First-principles data

Q: What does r2SCAN+rVV10 give for Nb6AuIn (space group P4/mmm) (partner: Zn(0001), face: (1 0 0))?
A: The adhesion energy per unit area on Zn(0001) calculated with r2SCAN+rVV10 is 3.23 J/m² and the wetting ratio W$_{ad}$/2γ with Zn(0001) (r²SCAN+rVV10) is 2.71.

Q: What does r2SCAN+rVV10 give for WC-type NV (space group P$\bar{6}$m2) (partner: Zn(0001), face: (1 0 1))?
A: The adhesion energy per unit area on Zn(0001) calculated with r2SCAN+rVV10 is 2.56 J/m².